According to revTPSS, BiPTl₂ in I-42d (remark: doubtful: it includes the strain energy of another functional's geometry) has an energy of formation of 0.31 eV per atom.
At the RPA@r2SCAN level, Mo₄Nb in R-3m shows an energy of formation of -0.09 eV per atom.
At the r²SCAN level, LaCu2SnGe in I4mm shows an energy of formation of -0.53 eV per atom.
According to rVV10, BiTeH in P-1 has an energy of formation of -0.02 eV per atom.
At the vdW-DF-cx level, CN₄Zr₅ in P-6m2 shows an energy of formation of -1.51 eV per atom.
According to PET-OMat-S (machine-learned potential), ErMnIr4 in F-43m (remark: not the ground state) has an energy of formation of -0.35 eV per atom.
According to PET-OMat-S (machine-learned potential), TiMoCu2Ge4 in P4mm has an energy of formation of -0.17 eV per atom.
At the PBEsol+SOC level, FrNbSe₄Tl₂ in I-42m (remark: doubtful: it includes the strain energy of another functional's geometry) shows an energy of formation of -0.66 eV per atom.
At the HSE level, ordered SrCaCdAsSb₀.₅P₀.₅ in Cm shows an energy of formation of -1.03 eV per atom.
At the MACE-MPA-0 (machine-learned potential) level, CuRu₄Ti₃ in Pmmm shows an energy of formation of -0.52 eV per atom.
At the GGA-PBEsol level, ZnIn2GeO6 in R-3 shows an energy of formation of -1.56 eV per atom.
At the GGA-PBEsol level, AgO₂Sr in Cmmm shows an energy of formation of -1.52 eV per atom.
According to r²SCAN, AlAsGa₂P₂ in I-4m2 has an energy of formation of -0.57 eV per atom.
According to vdW-DF-cx, Li2CrOF5 in Cm (remark: doubtful: it includes the strain energy of another functional's geometry) has an energy of formation of -2.70 eV per atom.
According to r²SCAN, CuGaSrZn₂ in Imm2 has an energy of formation of -0.26 eV per atom.
According to MACE-MPA-0 (machine-learned potential), Zr4Ta4Se3S in I4mm (remark: doubtful: it includes the strain energy of another functional's geometry) has an energy of formation of -0.85 eV per atom.
According to SCAN, Au₃Cs₃P₂ in R-3m (remark: doubtful: it includes the strain energy of another functional's geometry) has an energy of formation of -0.67 eV per atom.
According to rev-vdW-DF2, ordered Ba₂Zn₀.₅Cd₀.₅As₂ in Cm (remark: doubtful: it includes the strain energy of another functional's geometry) has an energy of formation of -0.96 eV per atom.
At the MS1 level, ordered Si₁.₅Ge₀.₅N₂O in P1 shows an energy of formation of -1.42 eV per atom.
At the HSE level, Mo₃Rh₅ in Amm2 shows an energy of formation of -0.26 eV per atom.
At the DFT-LDA level, K₂S₂Sr in P-3m1 shows an energy of formation of -1.55 eV per atom.
At the r²SCAN level, AlAsC₂Ti₄ in P-6m2 shows an energy of formation of -0.92 eV per atom.
According to GGA-PBEsol, Ge₄TaV in C2/m has an energy of formation of -0.24 eV per atom.
At the PBEsol+D3 level, Al₂GaMgZn in I4mm shows an energy of formation of -0.07 eV per atom.